WOCl4 (tungsten tetrachloride oxide) (I4), (001) biaxial strain, ε∥ = +1%, ε⊥ = 0 by r2SCAN+rVV10 => strain energy 0.380 meV/atom, average in-plane stress (σxx + σyy)/2 (tensile > 0) 0.253 GPa
Al1 Au2 Ba1 Ca1 (I-4m2) by DFT-PBEsol => in-plane ρ0 × λ (⊥ c) 15.03 10⁻¹⁶ Ω m², c-axis resistivity scaling figure of merit (ρ0λ) 27.75 10⁻¹⁶ Ω m², Hill-averaged Poisson ratio 0.385
Pb6ZnTe7 (I4/mmm) by DFT-PBEsol => orientationally averaged effective hole mass (harmonic average) 0.182 m_e
Al1 Cu2 Ti1 (F-43m), using the TiCu2Ga cell parameters by LAK => D(E) averaged from about 0.2 eV below to about 0.2 eV above EF 0.539 states/eV per atom, mean Fermi velocity ⟨vF⟩ 3.637 10⁵ m/s
I3 P1 Zn3 (Pm) by DFT (r2SCAN) => electron effective mass 0.20 m_e
Ba1 Pt1 (P63/mmc) by hybrid DFT (HSE06) => theoretical electronic band gap 0.00 eV
CuZn2AlS4 (I-4) by r2SCAN+D4 (remark: without LO-TO splitting) => maximum zone-center phonon frequency (no LO-TO splitting) 449 cm-1
Au1 Mg1 Pt1 Sc1 (F-43m) by optPBE-vdW (remark: without LO-TO splitting) => maximum zone-center phonon frequency (no LO-TO splitting) 256 cm-1